Calculations on PtLaPO in C2/c with r2SCAN+rVV10 yield a density ρ of 9.09 g/cc, a signed distance to the hull of all other phases (positive above) of 49 meV atom⁻¹, a cohesive energy of the solid of 6.33 eV atom⁻¹ and a DOS at E_F of 0.31 per eV per atom.
With r²SCAN, we obtain for Mg7Zn2Fe21O39N in P1 a density ρ of 4.69 g/cc, a signed distance to the hull of all other phases (positive above) of 62 meV atom⁻¹ and a cohesive energy of the solid of 5.12 eV atom⁻¹.